Simulation summary

Task: estimate the HISS result for a Si dangling bond (backed by three Si, a centre of the Pb family) with added NH2 near the interface of Si4O5N2 on Si(001) (0.9 Å into the Si from interface 1) (remark: one site in one model; shallow levels aren't counted; a lower structure may be missing).
Answer: stable charge q for E<sub>V</sub> ≤ E<sub>F</sub> ≤ E<sub>C</sub> of Si 0.00 e

Task: estimate the harmonic transition-state theory on RPBE//rev-vdW-DF2 result for the reaction Al(CH3CH(CH2)CH3)3Cl* → Al(CH3CH(CH2)CH3)2Cl* + CH3CH(CH2)CH3* on Al/Cu-terminated η2-CuAl(001) (axes b < c < a).
Answer: lg(k<sub>fwd</sub>/s⁻¹) at 200 °C 4.8, lg(k<sub>fwd</sub>/s⁻¹) at 300 °C 6.2, lg(k<sub>fwd</sub>/s⁻¹) at 400 °C 7.3 and log10 of the backward rate constant in site⁻¹ s⁻¹ at 300 °C and unit coverages 0.3